Simulation summary

| crystal | case | theory | remark | O-H stretching vibration wavenumber without anharmonic correction [cm^-1] | d_O-H [Å] | QTAIM charge of H [e] |
|---|---|---|---|---|---|---|
| a-In-Ga-Zn-O (In:Ga:Zn = 3:1:2) containing an H_i defect | charge +1, as a hydroxyl whose O is bonded to Ga at 1.92 Å, Zn at 2.07 Å, In at 2.52 Å, with the next O 1.72 Å from H | r2SCAN meta-GGA | a learned potential made the glass; this method's wavenumbers just missed their lab check | 3202 | 0.992 | 0.62 |
| interstitial H in amorphous InGaZnO4 of low density (4.75 g/cm³) | charge -1, as a hydroxyl whose O is bonded to In at 2.11 Å, Zn at 2.17 Å, In at 2.62 Å, with the next O 2.54 Å from H | r2SCAN meta-GGA | a learned potential made the glass; this method's wavenumbers just missed their lab check | 3729 | 0.968 | 0.57 |
| interstitial H in amorphous In-Ga-Zn oxide (In:Ga:Zn = 5:1:6) | charge -1, as a hydroxyl whose O is bonded to Zn at 1.94 Å, In at 2.13 Å, with the next O 1.81 Å from H | r2SCAN meta-GGA | a learned potential made the glass; this method's wavenumbers just missed their lab check | 3409 | 0.979 | 0.61 |
| H at an interstitial site in amorphous Ga-Zn oxide (Ga:Zn = 1:5 at. ratio) | charge -1, as a hydroxyl whose O is bonded to Zn at 1.98 Å, Zn at 1.98 Å, Zn at 2.15 Å, with the next O 2.93 Å from H | r2SCAN meta-GGA | a learned potential made the glass; this method's wavenumbers just missed their lab check | 3549 | 0.972 | 0.55 |
| a-In-Ga-Zn-O (In:Ga:Zn = 2:2:1) containing an H_i defect | charge +1, as a hydroxyl whose O is bonded to Ga at 1.86 Å, In at 2.31 Å, Zn at 2.39 Å, with the next O 2.05 Å from H | r2SCAN meta-GGA | a learned potential made the glass; this method's wavenumbers just missed their lab check | 3610 | 0.973 | 0.60 |
| H at an interstitial site in amorphous In-Ga oxide (In:Ga = 1:1 at. ratio) | charge +1, as a hydroxyl whose O is bonded to Ga at 1.94 Å, In at 2.18 Å, In at 2.54 Å, with the next O 1.5 Å from H | r2SCAN meta-GGA | a learned potential made the glass; this method's wavenumbers just missed their lab check | 2597 | 1.022 | 0.63 |
| interstitial H in amorphous In-Ga oxide (In:Ga = 2:1) | charge +1, as a hydroxyl whose O is bonded to In at 2.17 Å, In at 2.19 Å, In at 2.24 Å, with the next O 1.58 Å from H | r2SCAN meta-GGA | a learned potential made the glass; this method's wavenumbers just missed their lab check | 2804 | 1.013 | 0.62 |
| a-In-Ga-Zn-O (In:Ga:Zn = 4:1:1) containing an H_i defect | charge -1, as a hydroxyl whose O is bonded to In at 2.21 Å, In at 2.39 Å, In at 2.41 Å, with the next O 2.38 Å from H | r2SCAN meta-GGA | a learned potential made the glass; this method's wavenumbers just missed their lab check | 3667 | 0.968 | 0.53 |
| a-In-Ga-Sn-O (In:Ga:Sn = 4:1:1) containing an H_i defect | charge -1, as a hydroxyl whose O is bonded to In at 2.16 Å, In at 2.16 Å, with the next O 1.75 Å from H | r2SCAN meta-GGA | a learned potential made the glass; this method's wavenumbers just missed their lab check | 3308 | 0.983 | 0.62 |
| a-In-Ga-Zn-O (In:Ga:Zn = 1:2:1) containing an H_i defect | charge -1, as a hydroxyl whose O is bonded to Ga at 1.88 Å, Zn at 2.07 Å, with the next O 2.73 Å from H | r2SCAN meta-GGA | a learned potential made the glass; this method's wavenumbers just missed their lab check | 3710 | 0.969 | 0.59 |
| interstitial H in amorphous Ga-Zn oxide (Ga:Zn = 5:1) | charge +1, as a hydroxyl whose O is bonded to Ga at 1.90 Å, Zn at 1.97 Å, with the next O 1.47 Å from H | r2SCAN meta-GGA | a learned potential made the glass; this method's wavenumbers just missed their lab check | 2456 | 1.032 | 0.64 |
| a-In-Ga-Zn-O (In:Ga:Zn = 3:2:1) containing an H_i defect | charge +1, as a hydroxyl whose O is bonded to Zn at 2.08 Å, In at 2.15 Å, In at 2.32 Å, with the next O 1.68 Å from H | r2SCAN meta-GGA | a learned potential made the glass; this method's wavenumbers just missed their lab check | 3074 | 0.999 | 0.62 |
| a-In-Ga-Zn-O (In:Ga:Zn = 1:4:1) containing an H_i defect | charge +1, as a hydroxyl whose O is bonded to Zn at 1.91 Å, In at 2.18 Å, with the next O 1.98 Å from H | r2SCAN meta-GGA | a learned potential made the glass; this method's wavenumbers just missed their lab check | 3588 | 0.973 | 0.59 |
| a-In-Ga-Zn-O (In:Ga:Zn = 1:1:2) containing an H_i defect | charge +1, as a hydroxyl whose O is bonded to Ga at 1.93 Å, Zn at 2.06 Å, In at 2.31 Å, with the next O 2.07 Å from H | r2SCAN meta-GGA | a learned potential made the glass; this method's wavenumbers just missed their lab check | 3439 | 0.982 | 0.61 |
| a-In-Ga-Zn-O (In:Ga:Zn = 1:1:4) containing an H_i defect | charge +1, as a hydroxyl whose O is bonded to Ga at 1.92 Å, Zn at 2.09 Å, Zn at 2.14 Å, with the next O 1.72 Å from H | r2SCAN meta-GGA | a learned potential made the glass; this method's wavenumbers just missed their lab check | 2987 | 1.004 | 0.63 |
| H at an interstitial site in amorphous In-Ga oxide (In:Ga = 1:2 at. ratio) | charge +1, as a hydroxyl whose O is bonded to Ga at 2.08 Å, Ga at 2.13 Å, In at 2.20 Å, with the next O 1.59 Å from H | r2SCAN meta-GGA | a learned potential made the glass; this method's wavenumbers just missed their lab check | 2978 | 1.000 | 0.62 |